crystal & space group & functional & result \\
\hline
silver copper iodide (Ag4CuI5) & P-1 & r²SCAN+rVV10 & minimum r2SCAN+vdW frequency of the Γ-point optical and cell-doubling zone-boundary phonons 13 1/cm \\
magnesium copper silver antimonide (Mg8CuAg7Sb8) & F-43m & r²SCAN+rVV10 & thermal-conductivity-weighted median phonon mean free path at room temperature from r2SCAN BTE calculations 29.0 nm; relative weight of four-phonon processes in the scattering of heat-conducting phonons at room temperature (r2SCAN Boltzmann transport) 18.3 % \\